Calculated properties

DFT (PBEsol) run on rhombohedral AlKSbH (R3m, rhombohedral) finished: effective mass of electrons = 0.36 mₑ
GAM run on orthorhombic ordered Cs0.5Li0.5S (Imm2, orthorhombic) finished: effective mass of electrons = 0.65 mₑ
DFT-LDA run on monoclinic K2MgCaI6 (Pm, monoclinic) finished: effective mass of electrons = 0.34 mₑ
DFT (PBEsol) run on rhombohedral Al2MgGeO6 (R3, rhombohedral) finished: effective mass of electrons = 0.39 mₑ